* NaLiNbCl6 (P-31c): r2SCAN+rVV10 shifted to the HSE06 gap refractive index in the long-wavelength limit 1.90, high-frequency dielectric constant ε∞ 3.63, index of refraction at 589 nm 1.75, birefringence Δn at long wavelengths 0.052, Δn at 589 nm 0.221, E_onset (direct absorption, α = 1/μm) 1.64 eV
* Cs3NaU3Se8 (R-3m): r2SCAN+rVV10 shifted to the HSE06 gap refractive index in the long-wavelength limit 2.30, high-frequency dielectric constant ε∞ 5.31, index of refraction at 589 nm 2.72, birefringence Δn at long wavelengths 0.343, Δn at 589 nm 0.817, E_onset (direct absorption, α = 1/μm) 2.34 eV
* Al2TiCl8 (C2/c): r2SCAN+U+rVV10 shifted to the HSE06 gap refractive index in the long-wavelength limit 1.71, high-frequency dielectric constant ε∞ 2.92, index of refraction at 589 nm 1.73, birefringence Δn at long wavelengths 0.031, Δn at 589 nm 0.034, Abbe number Vd 43
* BaAg2Se2 (I4/mmm): r2SCAN+rVV10 shifted to the HSE06 gap refractive index in the long-wavelength limit 2.80, high-frequency dielectric constant ε∞ 7.85, index of refraction at 589 nm 3.33, birefringence Δn at long wavelengths 0.308, Δn at 589 nm 0.475, E_onset (direct absorption, α = 1/μm) 1.75 eV